DFT results

Compound & Symmetry & System & Functional & Remark & Result \\
\hline
trigonal TlAlMo2O8 & No. 164 & - & r²SCAN0 & - & theoretical widest gap near the Fermi level 6.248 eV; theoretical gap between filled and empty levels 6.248 eV \\
monoclinic CdSnO2 & No. 6 & neutral vacancy on the O sublattice (VO) (site 2 of 6), 24-atom supercell, elemental reference states & r2SCAN & doubtful: it includes the strain energy of another functional's geometry & formation energy 3.40 eV \\
trigonal Ti2Co4Al3 & No. 164 & neutral Ti-on-Co antisite defect (TiCo) (8-fold site), supercell of 36 atoms & r2SCAN & - & density of states within about 0.4 eV of the Fermi level 0.425 states/eV per atom; spin polarisation near the Fermi level 33.58 %; net spin moment of the cell 16.59 μB; largest spin moment on one atom 1.314 μB \\
tetragonal Mg2ScCu & No. 99 & neutral Cu-on-Mg antisite defect (CuMg) (12-fold site), 32-atom supercell, elemental reference states & r2SCAN & - & formation energy 0.39 eV \\
hexagonal Co3Ni & No. 194 & neutral vacancy on the Co sublattice (VCo), supercell of 24 atoms & r2SCAN & - & density of states within about 0.4 eV of the Fermi level 0.769 states/eV per atom; spin polarisation near the Fermi level -65.55 %; net spin moment of the cell 35 μB; largest spin moment on one atom 1.975 μB \\
monoclinic Fe2Pd5 & No. 15 & - & EAM (force field) & - & shear modulus (Hill average) 50.70 GPa; Young's modulus (Hill average) 139.4 GPa; Poisson's ratio (Hill average) 0.375; longitudinal speed of sound in a polycrystal 4.819 km/s; transverse speed of sound in a polycrystal 2.154 km/s; elastic Debye temperature 300.4 K \\
hexagonal MgPd3Au3 & No. 176 & (10-10) face, 12.8 Å thick & PBEsol & - & surface energy 1.46 J/m2 \\
tetragonal Hf2CrSi2 & No. 127 & - & SevenNet-0 (machine-learned potential) & doubtful: the cell is unstable against strain in DFT & bulk modulus 157 GPa \\
orthorhombic Sc3GaAlN5 & No. 44 & (010) face, 6.6 Å thick & r2SCAN & - & theoretical smallest direct gap 1.287 eV \\
orthorhombic YPt5Pd2 & No. 55 & Ni dopant on a Pd site (NiPd), 1/8 substitution & PBEsol & - & density of states within about 0.4 eV of the Fermi level 1.065 states/eV per atom; spin polarisation near the Fermi level -4.42 %; net spin moment of the cell 1.109 μB; largest spin moment on one atom 0.465 μB \\
hexagonal ScCu5 & No. 191 & Pd dopant on a Cu site (PdCu) (6-fold site), x_Pd = 3.33% & HSEsol & - & density of states within about 0.4 eV of the Fermi level 0.392 states/eV per atom \\
rhombohedral Cd4ZnSTe4 & No. 160 & Sb dopant on a Te site (SbTe) (site 1 of 4), 1/16 substitution & r²SCAN+D4 & doubtful: the moment doesn't fit the electron count, so bands are partly filled on this k-mesh & net spin moment of the cell 0.556 μB; largest spin moment on one atom 0.157 μB \\